DFT results

Crystal, Symmetry, Case, Method, Result
orthorhombic La₂HfSe₅, Pnma, "(011) surface plane, La-terminated, with Se beneath", r2SCAN, vertical relaxation of surface lanthanum (negative towards the centre of the slab) -0.30 Å
rhombohedral Sr₇Hf(BO₃)₆, R-3, "(31-42) surface plane, terminated by 2 O, with O and BO beneath", r2SCAN, vertical relaxation of surface oxygen (negative towards the centre of the slab) -0.50 Å